{"compound": "CH3NH2/RuAl(110) with mixed Al/Ru termination", "method": "RPBE//rev-vdW-DF2", "remark": "the same calculation in rev-vdW-DF2 missed its lab check", "adsorption energy (negative if bound) [eV]": -0.63, "formation energy (against CH4(g), NH3(g) and H2(g)) [eV]": 0.53}
{"compound": "In-Ga-Zn oxide (amorphous, 3:2:1 metal atomic ratio)", "system": "O atom (neighbours Ga at 1.86 Å (which has 4 O), In at 2.14 Å (5 O), In at 2.17 Å (5 O); 2.06 Å from the defect) at an O vacancy (charge +2; the missing O was bonded to 3 In; nearest metals In at 2.0 Å, In at 2.3 Å, In at 2.4 Å, Ga at 3.1 Å and Ga at 3.4 Å)", "method": "r²SCAN", "remark": "such values missed their lab check; a learned potential made the glass; the sign means little, as η is near 1", "quadrupole coupling C_Q of ¹⁷O [MHz]": -3.78, "field-gradient asymmetry η": 0.94}
{"compound": "hydroxylated (0001) surface of hexagonal La2O3 with 10.0 OH groups per nm²", "system": "O atom (in C7H12HfNO; bonded to H and Hf, and to La of the surface; accepting an H bond from O) of the adsorbed product of the step O-Hf(C5H5)(NMe2)2* + H2O → O-Hf(C5H5)(NMe2)(OH)* + HNMe2 (earlier: HfCp(NMe2)3 binds at O-H and loses NMe2 as HNMe2), coverage 0.83 per nm²", "method": "r2SCAN ΔSCF on r2SCAN+rVV10 geometries", "remark": "not checked against measurements; one of several forms of this termination; the surface is metastable, as it has a lower form; the product may have lower forms; a little less sure, as it converged slowly", "core-level O 1s binding-energy shift (relative to O bonded to 2 H in gaseous H2O) [eV]": -4.85, "final-state (screening) part of the O 1s shift (relative to O bonded to 2 H in gaseous H2O) [eV]": -3.27}
{"compound": "diffusion of the O interstitial or interstitialcy along the Σ7 (21-30) twin boundary in WC-type TaN", "method": "RPBE", "remark": "not checked against measurements", "segregation energy from the same defect in bulk TaN (negative if bound) [eV]": -3.63}
{"compound": "TiSi2", "space_group": "Cmcm", "system": "Hf on Ti's site", "method": "r²SCAN", "remark": "not checked against measurements", "solution energy (against bulk Hf and bulk Ti) [eV]": 0.19}
{"compound": "a-In-Ga-O (cation ratio In:Ga = 1:2)", "system": "Ga atom (bonded to 4 O; 2.84 Å from the defect) at interstitial H (charge -1; as H on metal; nearest metals Ga at 1.5 Å, Ga at 1.9 Å, Ga at 2.8 Å, In at 3.0 Å and Ga at 3.1 Å)", "method": "HSE06 on r2SCAN geometries", "remark": "such values missed their lab check; a learned potential made the glass; usually not the lowest form at this charge", "quadrupole coupling C_Q of ⁷¹Ga [MHz]": 16.6}
{"compound": "ferroelectric orthorhombic hafnium(IV) oxide", "system": "Si-on-Hf substitution complexed with a Mg-on-Hf substitution, charge -3, spin 1/2, about C1 symmetry, nucleus: Hf with 7 O at 2.08 to 2.21 Å, 3.3 Å from the atom with the most spin", "method": "PBEsol on HSE06 geometries", "remark": "the electron may be partly the host's own; the isotropic part lacks core polarization", "isotropic ¹⁷⁷Hf hyperfine coupling a [MHz]": 10.5, "axial ¹⁷⁷Hf hyperfine coupling b (A∥ = a + 2b) [MHz]": 0.76}
{"compound": "In-Ga-Zn oxide (amorphous, 2:1:3 metal atomic ratio)", "system": "O atom (bonded to 4 Zn; 3.62 Å from the defect) at interstitial H (charge -1; as a hydroxyl; nearest metals Zn at 2.1 Å, Zn at 2.3 Å, Zn at 2.4 Å, In at 2.5 Å and In at 2.7 Å)", "method": "r²SCAN", "remark": "not checked against measurements; a learned potential made the glass; the structure isn't a minimum in HSE06; metals trap two of the electrons, and in HSE06 such forms are almost never as stable as charge +1; includes a lasting rearrangement of the glass; without the cell's charged background, about 0.2 eV higher per unit of positive charge; with the core hole its sign may differ", "initial-state O 1s binding-energy shift (relative to its element's mean in the defect-free film) [eV]": 0.09, "initial-state O 1s binding-energy shift (relative to the same atom without the defect) [eV]": 0.35}
{"compound": "a-In-Ga-O (cation ratio In:Ga = 3:1)", "system": "Ga atom (bonded to 5 O; 3.73 Å from the defect) at an O vacancy holding two H (charge 0; as two H on metals; the missing O was bonded to 3 In and 1 Ga; nearest metals Ga at 2.1 Å, In at 2.2 Å, In at 2.2 Å, In at 2.3 Å and In at 3.6 Å)", "method": "r²SCAN", "remark": "such values missed their lab check; a learned potential made the glass", "quadrupole coupling C_Q of ⁷¹Ga [MHz]": -13.3, "field-gradient asymmetry η": 0.89}
{"compound": "gallium mononitride", "system": "Mg-on-Ga substitution complexed with an In-on-Ga substitution, charge 0, spin 1/2, about C1 symmetry, nucleus: Ga with 4 N at 1.91 to 1.96 Å, 1.91 Å from the atom with the most spin, the 3rd highest in isotropic coupling's size of 3 such", "method": "HSE06", "remark": "may not be the lowest state of this charge; the cell is far too small for this state; sensitive to the k-mesh; the isotropic part lacks core polarization", "isotropic ⁶⁹Ga hyperfine coupling a [MHz]": -37.9, "axial ⁶⁹Ga hyperfine coupling b (A∥ = a + 2b) [MHz]": -0.42}
{"compound": "the reaction Rh(C2H4)2(acac)* → Rh(C2H4)(acac)* + C2H4* on Rh(111) precovered with 23.5 B per nm²", "system": "1.57 nm² cell, acac: acetylacetonate", "method": "rev-vdW-DF2", "remark": "this method missed its lab check on clean surfaces' barriers; an adsorbed state may be short-lived; the layer has a lower arrangement that the search missed; the surface itself rearranges; the search may have missed a lower arrangement of the layer", "activation barrier from the adsorbed reactant [eV]": 0.30}
{"compound": "tetragonal P42/nmc HfO2 with Sr and Mo substituting 3.12% and 3.12% of the cations, respectively", "system": "stress-free, one quasi-random Hf30SrMoO64 cell", "method": "r2SCAN+rVV10", "remark": "the tetragonal cell is distorted, and is tetragonal only on average", "effective coordination number of Sr": 7.8, "mean bond length of Sr [Å]": 2.428, "effective coordination number of Hf": 6.5, "mean bond length of Hf [Å]": 2.131, "effective coordination number of Mo": 4.0, "mean bond length of Mo [Å]": 1.799}